{"formula": "ZrTiSi4", "sg": "No. 22", "case": "Hf_Zr, substituted fraction x = 1/6", "xc": "DFT-r2SCAN", "lattice constant a [Å]": 4.947, "lattice constant b [Å]": 8.485, "lattice constant c [Å]": 8.754, "mean distance from the doped site to its 10 nearest neighbours [Å]": 2.751, "change in volume per atom [%]": -0.333}
{"formula": "Zn3Al5", "sg": "No. 10", "xc": "DFT-r2SCAN", "lattice constant a [Å]": 4.828, "lattice constant b [Å]": 2.824, "lattice constant c [Å]": 9.060, "β of the conventional cell [°]": 90.33}
{"formula": "TiHfCN", "sg": "No. 123", "case": "Zr_Hf, ε_biaxial = +0.5%, strain plane (001) in the ordered-cell basis, Zr doping level 25%", "xc": "DFT-PBE", "lattice constant a [Å]": 3.153, "lattice constant c [Å]": 4.499, "mean distance from the doped site to its 6 nearest neighbours [Å]": 2.249, "change in volume per atom [%]": 0.116}
{"formula": "TiAl", "sg": "P-6m2", "case": "Si substituting for Al, 1 in 18", "xc": "DFT-r2SCAN", "lattice constant a [Å]": 2.870, "lattice constant c [Å]": 4.601, "mean distance from the doped site to its 12 nearest neighbours [Å]": 2.827, "change in volume per atom [%]": -0.598}